DFT results

Calculations on CrTiCN [R3m] (-1% biaxial strain in the (0001) plane) with SevenNet-l3i5 (machine-learned potential) yield a mean atomic volume of 9.3 Å3/atom.
With GGA-PBEsol, we obtain for In3PSb2 [I4/mmm, no. 139] an electronic DOS in a window of about ±0.2 eV centered on the Fermi energy of 0.593 states/eV per atom.
With GGA-PBE, we obtain for ZnK6S4 [P63mc, no. 186] (+0.75% uniaxial strain parallel to [11-20]) a strain energy per atom of 0.173 meV atom⁻¹ and a longitudinal stress in uniaxial tension (+) or compression (−) of 0.244 GPa.
Calculations on ordered Mg0.2Zn0.8O [R3m, no. 160] ((10-10) biaxial strain, ε = +1%) with rigid-ion Morse (force field) yield a mean atomic volume of 11.8 Å3/atom.
With GGA-PBE, we obtain for ordered Zr0.25Hf0.75Si [Pm, no. 6] (under an applied pressure of 2 GPa) a theoretical band gap Eg of 0.00 eV.
When unstrained La2O3 (hP5, P-3m1) is measured, a = 3.94 Å. When unstrained La2O3 (hexagonal, P-3m1) is measured, the density is 6.51 g/cm³ (X-ray). With GGA-PBEsol, we obtain for A-type lanthana (+0.75% uniaxial strain parallel to [1-100]) a length of lattice vector a of 3.922 Å, a c-axis length of 6.025 Å, a ρ of 6.781 g/cc, an average nearest-neighbour interatomic distance of 2.417 Å, a shortest O–X distance (X in the first shell) of 2.350 Å and a distance from oxygen to the furthest atom in its first coordination sphere of 2.728 Å.
Calculations on Ge2Ga2Te5 [P-3m1, no. 164] with r2SCAN+rVV10 yield a length of lattice vector a of 4.089 Å, a c-axis length of 16.74 Å, a ρ of 6.321 g/cc and an average nearest-neighbour interatomic distance of 2.814 Å.
Calculations on InCu2Ag [F-43m, no. 216] (under an applied pressure of 2 GPa) with r2SCAN+SOC yield an electronic DOS in a window of about ±0.2 eV centered on the Fermi energy of 0.253 states/eV per atom and an average Fermi velocity of 13.41 10⁵ m/s.
With PET-OMat-S (machine-learned potential), we obtain for hexagonal close-packed manganese metal (under an applied pressure of 6 GPa) a ΔH relative to BCC of -82.32 meV atom⁻¹.
With HSE06@PBE, we obtain for Al2GaIn3N6 [Cm, no. 8] ((100) biaxial strain, ε = +2%) a theoretical band gap Eg of 1.73 eV.
Calculations on TlCsBr2 [P-3m1, no. 164] with GGA-PBEsol yield a CBM effective mass of 0.37 m_e.
With GGA-PBE, we obtain for TiBa3O5 [I4/mcm, no. 140] (under an applied pressure of 8 GPa) a theoretical lowest direct bandgap of 2.627 eV.